Computed values

At the harmonic transition-state theory on r2SCAN+rVV10//rev-vdW-DF2 level, the Langmuir–Hinshelwood step acac(a) + NH₃(a) → Hacac(a) + NH₂(a) over Ir(111) (Hacac: acetylacetone (enol), acac: acetylacetonate) (remark: the same calculation in rev-vdW-DF2 missed its lab check on barriers) shows a log10 of the forward rate constant in s⁻¹ at 200 °C, per site at unit coverages of 1.4, a log10 of the forward rate constant in s⁻¹ at 300 °C, per site at unit coverages of 3.2, a log10 of the forward rate constant in s⁻¹ at 400 °C, per site at unit coverages of 4.4 and a log10(k_rev/s⁻¹) at 300 °C, per site at unit coverages of 7.4.
At the rev-vdW-DF2 level, the reaction NiCp2* + H* → Ni(Cp)* + CpH* on Si-terminated NiSi2(111) (remark: this method puts whole depositions too far uphill) shows a reaction energy E_rxn, non-interacting separate adsorbates of -2.23 eV.
According to B3LYP-D4/C-PCM, the second transition state in the aqueous oxidation of the Si-H bond of Si-H at a corner of a ten-atom cage cut from silicon and capped with H, as on a (111) face (a cluster model of silicon) by HO2⁻ (3 further explicit waters, etchant at 1 mol/L, multistep oxidation; at this point: H-O forms, Si-H breaks and O-O breaks) has a length of the Si–H bond to the leaving group of 1.590 Å and an imaginary-mode frequency νi (magnitude) of 660 cm-1.
At the PBEsol (partly with r2SCAN force constants) + T-matrix and Boltzmann transport level, F incorporated on the O sublattice (F_{O}) in wurtzite ZnO (charge +1, no free-carrier scattering, 1e20 defects/cm³, averaged over directions) (remark: the same calculation in r2SCAN missed its lab check on dopants that give free carriers) shows a κL (300 K, defect mass perturbation only) of 46.3 W/m·K.
At the ωB97X-D3(BJ) level, gaseous FCN⁺ (doublet, cation of: cyanogen fluoride) shows a C–F distance of 1.202 Å, a C–N distance of 1.215 Å and a F-C-N bond angle of 180 deg.
At the PBEsol on r2SCAN geometries level, an extra Co atom in organosilicate glass (SiCOH) with two methyl groups to three Si (charge +2, Fermi level at mid-gap, mean over cells' lowest sites) (remark: not checked against measurements; the glass is a bond-switching model) shows a solution energy relative to bulk Co of 5.49 eV and a dissolution energy with respect to a free Co atom of -0.33 eV.
At the harmonic transition-state theory on r2SCAN+rVV10//rev-vdW-DF2 level, the reaction Ti(N(CH3)2)2(NH3)Cl* → Ti(N(CH3)2)2(NH3)* + Cl* on N/Ti-terminated TiN(100) (remark: the same calculation in rev-vdW-DF2 missed its lab check on barriers) shows a decadic logarithm of the forward rate coefficient in s⁻¹ at 200 °C of 4.2, a decadic logarithm of the forward rate coefficient in s⁻¹ at 300 °C of 5.7, a decadic logarithm of the forward rate coefficient in s⁻¹ at 400 °C of 6.8 and a log10(k_rev/s⁻¹) at 300 °C, per site at unit coverages of 11.9.
At the PBEsol level, wurtzite AlN co-doped with B (12.5% of cation sites) and La (12.5% of cation sites) (stress-free, one quasi-random Al36B6La6N48 cell) (remark: the same calculation in HSE06 missed its lab check) shows a calculated band gap (counting any defect levels) of 2.3 eV.
At the r2SCAN molecular dynamics level, the recoil ejection of SiCl from the surface of (111)-oriented Si slab with each top Si atom singly terminated by Cl (kick 25° from the outward normal at a random open azimuth to the group SiCl as a whole, which has 3 Si-Si bonds to the surface and whose Si lies 2.06 Å below the highest atom, 1.15 nm² cell at 0 K, one trajectory after a recoil of 9.819 eV) shows a ΔE_pot at 11.27 fs of 1.13 eV, a ΔE_pot at 21.69 fs of 2.82 eV, a ΔE_pot at 37.35 fs of 4.76 eV, a ΔE_pot at 54.16 fs of 5.60 eV, a ΔE_pot at 71.31 fs of 5.68 eV and a ΔE_pot at 92.53 fs of 6.39 eV.
According to r2SCAN+rVV10, one Ar atom in organosilicate glass (SiCOH) with CH2 as a quarter of its bridges (modelled as Si32C16O48H32) (remark: not checked against measurements; the glass is a bond-switching model) has an E_sol (most stable site, vs. free gas, < 0 if bound, median of 5 cells) of -0.23 eV and a dissolution energy at the most favorable site including zero-point energy (referenced to the free gas, negative for binding, median across 5 cells) of -0.23 eV.
At the PBE0-D3(BJ)//ωB97X-D3(BJ) level, gaseous MoCl3(PMe3) (name: trichloro(trimethylphosphine)molybdenum) (remark: not checked against measurements) shows an anion vertical detachment energy of 2.90 eV.
According to PBEsol (partly with r2SCAN force constants) + T-matrix and Boltzmann transport, Y on In's site in zinc-blende InAs [F-43m] (neutral, 1e20 defects/cm³) (remark: the same calculation in r2SCAN missed its lab check; the host's gap nearly or wholly closes in this functional) has an average phonon-defect scattering rate at 0.5 THz due to force-constant changes only of 0.46 ns⁻¹, an average phonon-defect scattering rate at 1 THz due to force-constant changes only of 31 ns⁻¹, an average phonon-defect scattering rate at 1.5 THz due to force-constant changes only of 49 ns⁻¹ and an average phonon-defect scattering rate at 2 THz due to force-constant changes only of 26 ns⁻¹.